Computed values

Calculations on the reaction HBr(g) → HBr(surface, split or whole) on SrO-terminated tetragonal SrTiO3(001), initially clean, with 5.0 HBr nm⁻² adsorbed (1.21 nm² cell) with (RPA+rSE)@PBEsol//r2SCAN+rVV10 (remark: not checked against measurements; a rebuilt layer, which a real surface needn't reach; rSE may overbind here) yield a ΔEr averaged over coverage from 0 to this value of -2.09 eV.
With r2SCAN+rVV10, we obtain for the reaction S(g) → S(surface) on rearranged bare C54-TiSi2(001) carrying 3.8 adsorbed S per nm² (1.57 nm² cell) (remark: not checked against measurements; a rebuilt layer, which a real surface needn't reach) a ΔEr averaged over coverage from 0 to this value of -5.29 eV.
Calculations on the reaction H(surface) + 1/2 Cl2(g) → Cl(surface) + 1/2 H2(g) on (2×1)-reconstructed Ge(100) with one H on every dimer atom after H→Cl exchange of 3.1 per nm² (1.28 nm² cell) with rev-vdW-DF2//r2SCAN+rVV10 (remark: r2SCAN+rVV10 missed its lab check on metals) yield a ΔEr averaged over coverage from 0 to this value of -1.57 eV.
With RPBE//r2SCAN+rVV10, we obtain for the reaction OH(surface) + HCl(g) → Cl(surface) + H2O(g) on hydroxylated monoclinic ZrO2 (001) slab, 7.5 bridging OH per nm², 0.9 OH per nm² replaced by Cl (1.07 nm² cell) (remark: not checked against measurements) a ΔEr averaged over coverage from 0 to this value of 0.04 eV.
With HSE06//r2SCAN+rVV10, we obtain for the reaction H(surface) + 1/2 Br2(g) → Br(surface) + 1/2 H2(g) on H-covered 4H-SiC(000-1) face (H:C = 1:1 in the top layer) after 6.1 H per nm² are replaced by Br (0.98 nm² cell) (remark: r2SCAN+rVV10 missed its lab check on metals; on the hexagonally stacked one of this polytype's two terraces) a ΔEr averaged over coverage from 0 to this value of 0.58 eV.
Calculations on the reaction H2O(g) → O(surface) + H2(g) on O/Au(111) with 3.4 O atoms nm⁻² adsorbed on the originally clean surface (0.87 nm² cell) with r2SCAN+rVV10 (remark: this method missed its lab check; a rebuilt layer, which a real surface needn't reach) yield a ΔEr averaged over coverage from 0 to this value of 2.35 eV.
With r2SCAN+rVV10, we obtain for the reaction HF(g) → F(surface) + 1/2 H2(g) on initially bare cubic TaN(100), after adsorbing 10.4 F per nm² (0.77 nm² cell) (remark: not checked against measurements; r2SCAN+rVV10's magnetism here may be an artefact; the starting surface has a lower form) a ΔEr averaged over coverage from 0 to this value of -1.90 eV.
Calculations on the reaction HF(g) → HF(surface, split or whole) on rearranged bare β-Si3N4(0001) after HF adsorption to a coverage of 6.0 nm⁻² (1.50 nm² cell) with (RPA+rSE)@PBEsol//r2SCAN+rVV10 (remark: not checked against measurements; a rebuilt layer, which a real surface needn't reach; its edge-sharing tetrahedra may be unusually reactive) yield a ΔEr averaged over coverage from 0 to this value of -4.02 eV.